Crystal & Case & Functional & Remark & Result \\
\hline
O vacancy near the interface of a-SiO₂ on ML MoS₂ & 4.1 Å from interface 1 on the amorphous SiO₂ side, site bound to 2 Si, Fermi energy at the valence band edge of the MoS₂ monolayer, chemical potential from molecular O₂ & r2SCAN+rVV10 & one site in one model; not checked against measurements & defect formation energy in charge state +1 7.40 eV; defect formation energy in charge state 0 5.40 eV \\
adsorbed CHNH₂ on Al-terminated Ni₂Al₃(101̄1) & - & rev-vdW-DF2 & this method missed its lab check & ΔE_form with CH₄, NH₃ and H₂ gases as the energy reference 0.50 eV \\